Calculated properties

a mean-field microkinetic model on r2SCAN+rVV10//rev-vdW-DF2 (worse than guessing on published processes) predicts that thermal AB-cycle ALD of NiAl (A = Ni(CO)4, B = Al(CH3)3) on Al-terminated NiAl(100) (doses: 10 Pa for 2 s then 100 Pa for 10 s, with 5 s purges) (remark: this model missed its lab check; growth from the precursor alone may be false; the model has no sink for the precursor's carbon, so any that stays limits growth; saturation is unsure, as dense layers rebuild the surface; no growth of NiAl, with solid C favoured; that may be false, as this functional puts deposition too far uphill; the precursor alone deposits more if its residues can form a compound; not yet steady) has a net Al loading per cycle at T = 200 °C of 0.012 atoms/nm² and a net Ni loading per cycle at T = 200 °C of 0.00 atoms/nm².
a mean-field microkinetic model on RPBE//rev-vdW-DF2 (worse than guessing on published processes) gives thermal AB-cycle ALD of Ni2Al3 (A = NiCl2, B = AlH(CH3)2) on Al-terminated Ni2Al3(10-11) (doses: 10 Pa for 2 s then 100 Pa for 10 s, with 5 s purges) (remark: this model missed its lab check; growth may be false or begin too cold, as the functionals may put it too far downhill; growth from the precursor alone may be false; unlimited, CVD-like growth from an endless supply of gas, off the film's composition, with solid C favoured; the amount may depend on the film's assumed reach; the co-reactant alone keeps depositing its own metal; not yet steady) a net Al loading per cycle at T = 300 °C of 3100 atoms/nm² and a net Ni loading per cycle at T = 300 °C of 30 atoms/nm².